Calculated properties

Re diffusion along the Σ5 (210)[001] symmetric tilt grain boundary in fcc Rh was studied in RPBE (remark: the same calculation in r2SCAN missed its lab check), where its Q along [001] (formation + migration) equals 2.05 eV and its Q along [1-20] (formation + migration) equals 2.38 eV.

Within PBEsol, B diffusion along the coincidence interface of Rh(111) with TiN(001) (commensurate 16:11 interface supercell, rotated 4.3°, TiN strained 2.4%/-0.8%) (remark: the same calculation in r2SCAN missed its lab check; an idealized interface) is found to have a Q along [-101] (formation + migration) of 2.11 eV, a Q along [1-21] (formation + migration) of 2.11 eV, an activation energy in the easiest direction minus the bulk value of -0.20 eV and an activation energy of the triple product sδD_gb minus that of bulk diffusion (easiest direction) of -1.43 eV.

Within PBEsol, O diffusion within the Σ5 symmetric tilt grain boundary with (210) boundary plane and [001] tilt axis in fcc Au (remark: the same calculation in r2SCAN missed its lab check) is found to have a Q along [001] (formation + migration) of 0.25 eV, a Q along [1-20] (formation + migration) of 0.32 eV, an activation energy in the easiest direction minus the bulk value of -0.37 eV and an activation energy of the triple product sδD_gb minus that of bulk diffusion (easiest direction) of -1.06 eV.

Within PBEsol, Zr diffusion along the Σ5 (310)[001] symmetric tilt grain boundary in bcc Mo (remark: the same calculation in r2SCAN missed its lab check; may depend on the cell's width) is found to have a Q along [001] (formation + migration) of 2.87 eV, an activation energy in the easiest direction minus the bulk value of -1.30 eV and an activation energy of the triple product sδD_gb minus that of bulk diffusion (easiest direction) of -1.74 eV.

Si diffusion in bulk hcp Ru was studied in r2SCAN (remark: this method missed its lab check), where its Q (formation + migration) equals 4.32 eV.

Within RPBE, Cu diffusion along the Σ3(112)[1-10] symmetric tilt GB in fcc Ir (remark: the same calculation in r2SCAN missed its lab check) is found to have a Q along [1-10] (formation + migration) of 2.88 eV and a Q along [11-1] (formation + migration) of 2.93 eV.

interfacial diffusion of Mg along the Ti-terminated Cu(111)–TiN(111) coincidence boundary (commensurate 4:3 interface supercell, rotated 30°, TiN strained -2.4%/-2.4%) was studied in PBEsol (remark: the same calculation in r2SCAN missed its lab check; an idealized interface), where its Q along [-101] (formation + migration) equals 1.56 eV, its Q along [1-21] (formation + migration) equals 1.56 eV, its activation energy in the easiest direction minus the bulk value equals -0.32 eV and its activation energy of the triple product sδD_gb minus that of bulk diffusion (easiest direction) equals -0.34 eV.

Within PBEsol, C diffusion along the Σ5 (001) twist grain boundary in fcc Cu (remark: the same calculation in r2SCAN missed its lab check; may depend on the cell's width) is found to have a Q along [-130] (formation + migration) of 0.74 eV, an activation energy in the easiest direction minus the bulk value of -0.46 eV and an activation energy of the triple product sδD_gb minus that of bulk diffusion (easiest direction) of -1.37 eV.